Within HSE06 hybrid DFT, a substitutional Ag impurity at the Hf site (Ag_Hf) in ordered Hf₀.₅Zr₀.₅O₂ (Pc) (polar orthorhombic phase, Hf and Zr in alternate (001) planes, charge -2, spin 1/2, about C1 symmetry, nucleus: O with 2 Zr at 2.12 to 2.19 Å, 1 Hf at 2.19 Å and 1 Ag at 2.21 Å, 2.21 Å from the atom with the most spin) is found to have a ¹⁷O isotropic hyperfine coupling constant of -43.9 MHz, a ¹⁷O anisotropic HFCC A_aniso (A∥ = A_iso + 2A_aniso) of -15.0 MHz, a net unpaired spin inside the atomic Voronoi polyhedron of 0.088 electrons, an atomic s spin population ρ_s (PAW sphere) of 0.006 electrons and an integrated p spin density inside the atomic PAW sphere of 0.076 electrons.
Sr on Zr's site in monoclinic ZrO2 (P21/c) (charge -1, spin 1/2, about C1 symmetry, nucleus: O with 2 Zr at 2.04 to 2.11 Å, 1 O at 2.09 Å and 1 Sr at 2.38 Å, with the most spin) was studied in HSE06 hybrid DFT (remark: this charge is never the stable one), where its ¹⁷O isotropic hyperfine coupling constant equals -54.3 MHz, its ¹⁷O anisotropic HFCC A_aniso (A∥ = A_iso + 2A_aniso) equals -90.4 MHz, its eQV_zz/h at the ¹⁷O nucleus equals -9.18 MHz, its EFG asymmetry (V_xx − V_yy)/V_zz equals 0.26, its net unpaired spin inside the atomic Voronoi polyhedron equals 0.559 electrons and its atomic s spin population ρ_s (PAW sphere) equals 0.010 electrons.
Within r²SCAN on HSE06 geometries, Au on Ge's site in rutile GeO2 (P42/mnm) (charge -1, spin 1, about D2h symmetry, nucleus: O with 2 Ge at 1.81 Å and 1 Au at 2.07 Å, 2.07 Å from the atom with the most spin, mean of 2 alike) (remark: in a test radical the isotropic part was over 25% off the all-electron value) is found to have a ¹⁷O isotropic hyperfine coupling constant of -75.5 MHz and a ¹⁷O anisotropic HFCC A_aniso (A∥ = A_iso + 2A_aniso) of -9.99 MHz.
Within PBEsol on HSE06 geometries, a Be–Zr defect pair (Be_Ga–Zr_Ga) in β-gallium sesquioxide (C2/m) (charge +1, spin 1/2, on the Ga site with 4 O at a mean 1.84 Å and the Ga site with 6 O at a mean 2.00 Å, about C1 symmetry, nucleus: O with 1 Be at 1.61 Å and 2 Ga at 1.83 to 1.95 Å, 2.67 Å from the atom with the most spin) is found to have a ¹⁷O isotropic hyperfine coupling constant of -3.10 MHz, a ¹⁷O anisotropic HFCC A_aniso (A∥ = A_iso + 2A_aniso) of -10.1 MHz, an eQV_zz/h at the ¹⁷O nucleus of 4.64 MHz and a net unpaired spin inside the atomic Voronoi polyhedron of 0.064 electrons.